Calculated properties

When the gas-phase ion-pair formation e⁻ + Cu(nacnac)(CNMe) → Cu(nacnac)⁺ + CNMe⁻ (as loosely held pieces) + e⁻ (CNMe: methyl isocyanide, nacnac: N,N'-dimethyl-2,4-pentanediiminato) is calculated with ωB97M-V//ωB97X-D3(BJ) (remark: not checked against measurements), the reaction threshold energy from thermochemistry at 0 K is 8.24 eV.
When the gas-phase dissociative ionization e⁻ + GaMe(NMe2) → GaMe + NMe2⁺ (rearranged) + 2 e⁻ is calculated with CCSD(T)//ωB97X-D3(BJ) (remark: not checked against measurements), the reaction threshold energy from thermochemistry at 0 K is 7.35 eV.
When the gas-phase ion-pair formation e⁻ + ScCl2(OtBu) → ScCl2⁻ + OtBu⁺ (rearranged) + e⁻ is calculated with B2GP-PLYP-D3(BJ)//ωB97X-D3(BJ) (remark: not checked against measurements), the reaction threshold energy from thermochemistry at 0 K is 9.66 eV.
When the gas-phase dissociative ionization e⁻ + TaO(OH)(OtBu)2 → TaO(OtBu)2⁺ + OH + 2 e⁻ is calculated with PBE0-D3(BJ)//ωB97X-D3(BJ) (remark: not checked against measurements), the reaction threshold energy from thermochemistry at 0 K is 12.24 eV.
When the gas-phase dissociative electron attachment e⁻ + Mo(CO)5(NMe3) → Mo(CO)4(NMe3)⁻ + CO is calculated with B2GP-PLYP-D3(BJ)//ωB97X-D3(BJ) (remark: not checked against measurements), the reaction threshold energy from thermochemistry at 0 K is 0.47 eV.
We ran CCSD(T)//ωB97X-D3(BJ) on the gas-phase dissociative ionization e⁻ + MoO2(OiPr) → MoO(OiPr)⁺ + O + 2 e⁻ (remark: not checked against measurements; some of this molecule's thresholds have a large triples correction) and found that its reaction threshold energy from thermochemistry at 0 K is 13.99 eV.
When the gas-phase dissociative electron attachment e⁻ + Si(OMe)3(acac) → Si(OMe)3 + acac⁻ (acac: acetylacetonato) is calculated with ωB97M-V//ωB97X-D3(BJ) (remark: not checked against measurements), the reaction threshold energy from thermochemistry at 0 K is 1.78 eV.
We ran r2SCAN-D4//ωB97X-D3(BJ) on the formation of [TeH]⁻ together with rearranged [NiPr2]⁺ by electron impact on TeH(NiPr2)(g) (remark: not checked against measurements) and found that its reaction threshold energy from thermochemistry at 0 K is 4.12 eV.